{"formula": "TlAlSe2", "sg": "I4/mcm", "case": "+0.75% biaxial strain in the (100) plane", "xc": "GW (G0W0@PBE)", "calculated smallest direct gap [eV]": 1.150}
{"formula": "TaSbO5", "sg": "I4mm", "xc": "GGA-PBE", "remark": "without LO-TO splitting", "highest zone-center phonon frequency [cm⁻¹]": 982}
{"formula": "Al4TeSeS2", "sg": "P3m1", "xc": "HSEsol", "calculated smallest direct gap [eV]": 1.885}
{"formula": "α-FeSO4", "sg": "Cmcm", "case": "-1.2% uniaxial strain along [100]", "xc": "LDA+U", "net magnetic moment [μB per atom]": 0.67}